First-principles data

r2SCAN predicts that Ti2WSi6 in C222 has a formation energy of -0.5 eV per atom.
r2SCAN+SOC gives ZrAuPdAl in F-43m a formation energy of -0.7 eV per atom.
optB88-vdW gives LiNbS3 in Amm2 (remark: doubtful: it includes the strain energy of another functional's geometry) a formation energy of -1.0 eV per atom.
SCAN+rVV10 gives LaIr2B2N in I4/mmm a formation energy of -1.1 eV per atom.